DFT results

WOCl4 (tungsten oxytetrachloride) [I4, No. 79] by r²SCAN+rVV10 => E_form -1.44 eV per atom [experiment: formation enthalpy = -671.11 kJ/mol (single crystal, 298.15 K, solution calorimetry)]